Q: What does PBEsol give for Cd3SnSe2Te2 [#12]?
A: The average DOS within approximately ±0.2 eV of the Fermi level is 0.133 states/eV per atom.

Task: estimate the optB88-vdW result for HgMgI4 [#115] (+1.5% biaxial strain in the (001) plane, other dimensions held).
Answer: total energy per atom referenced to zero strain 2.141 meV/atom and half-trace of the in-plane stress tensor (compression negative) 0.539 GPa